DFT results

Formula; Case; Method; Remark; Result
freestanding (210)-oriented antipolar Pbca Hf₀.₅Zr₀.₅O₂ thin film with a thickness of 3 cation layers; indexed on a 10.0 × 5.2 × 5.1 Å cell, Hf and Zr in alternate planes, bare; r2SCAN+rVV10; "not checked against measurements; it may have no barrier to the lower form; only metastable"; "⟨q_Bader⟩ of cations in cation layer 1 (surface layer = 1, average of both faces) 2.58 e; ⟨q_Bader⟩ of cations in cation layer 2 (surface layer = 1, average of both faces) 2.65 e"
slab model of the orthorhombic Pca21 ZrO₂ (100) surface (free-standing, 2 cation layers); polar axis c, with 2 H2O taken up on each face per 26 Å² cell; r2SCAN+rVV10; not checked against measurements; ⟨q_Bader⟩ of cations in cation layer 1 (surface layer = 1, average of both faces) 2.67 e
vacuum-separated HfO₂ (1̄11) slab containing 2 cation layers and constructed from the monoclinic structure (space group P21/c); bare; r2SCAN+rVV10; not checked against measurements; ⟨q_Bader⟩ of cations in cation layer 1 (surface layer = 1, average of both faces) 2.63 e